[HSE06] LiTi2As3 (P-4m2): volume = 16.0 Å³/atom
[PBEsol] PtHfSr (P4/nmm, no. 129): volume = 26.4 Å³/atom
[HSE06] Mg6In2C (P4/mmm): calculated band gap = 0.00 eV
[MACE-MPA-0 (machine-learned potential)] NiCoMg4O6 (C2/m, no. 12): transverse speed of sound in a polycrystal = 4.781 km/s, elastic Debye temperature = 739.3 K